With DFT-r2SCAN, we obtain for Ni5Ir3 in P4/mmm a partial DOS of Ni 3d states at E<sub>F</sub> per eV and Ni atom of 1.35 and a partial DOS of Ir 5d states at E<sub>F</sub> per eV and Ir atom of 0.79.